Computed values

CdZnIn<sub>4</sub>O<sub>8</sub> in #160, +0.8% isotropic strain within the (0001) plane
functional: HSE06 hybrid DFT
perpendicular strain ε<sub>⊥</sub> along the (0001) normal: -0.741 %